With GGA-PBEsol, we obtain for Cs3PO2S2 (space group Imm2) (remark: without LO-TO splitting) a maximum zone-center phonon frequency (no LO-TO splitting) of 1045 1/cm.